* Li2Cr2[BO2(OH)]3(BO3) [P1]: r²SCAN+U (remark: the magnetic order is undecided) maximum local magnetic moment 2.39 Bohr magnetons, saturation magnetization 0.30 T, energy by which FM order is favored over the best competing order 0.0 meV per magnetic atom
* KMgSb [P4/nmm], (001) surface plane: r²SCAN+rVV10 surface energy per unit area 0.22 J/m²
* BaMgPb [P4/nmm]: r2SCAN ρ 5.97 g cm⁻³, energy relative to the most stable decomposition products -87 meV atom⁻¹, E_coh per atom 2.83 eV per atom, density of states at the Fermi level 0.08 per eV per atom
* Bi2Mg10Te7 [C2], (023) surface plane: r²SCAN+rVV10 surface energy per unit area 0.48 J/m²
* AlTiN [P3m1]: r2SCAN ρ 4.04 g cm⁻³, energy relative to the most stable decomposition products 76 meV atom⁻¹, E_coh per atom 5.69 eV per atom, density of states at the Fermi level 0.27 per eV per atom
* LuScFe8B2 [P6/mmm]: r2SCAN ρ 7.57 g cm⁻³, energy relative to the most stable decomposition products 83 meV atom⁻¹, E_coh per atom 5.01 eV per atom, density of states at the Fermi level 0.39 per eV per atom
* Ta4O5 [I4_1/amd]: r2SCAN volume per atom 12.2 Å³/atom
* Y3Cu4 [Immm]: MS2 volume per atom 20.0 Å³/atom